- monoclinic CoNi2NaO6 (C2/m, No. 12), (001) face, non-spin-polarized: r2SCAN+U+rVV10 ionization energy 4.5 eV
- rhombohedral GaNaGeO4 (R3, No. 146), H_i: derived from HSE06, and from the study of a defect (r2SCAN, against HSE06's band edges, with one trapped carrier's self-interaction removed), and from the study of a defect (r2SCAN, against HSE06's band edges) H⁺ formation energy at the hydrogen donor level 1.66 eV
- Sn4Ge4Cl3F13 (P1): r2SCAN+rVV10 density ρ 4.23 g cm⁻³, E_coh 4.00 eV/atom
- trigonal Dy5CoB6O18 (P-3, No. 147): DFT-r2SCAN cell volume per atom 11 A^3/atom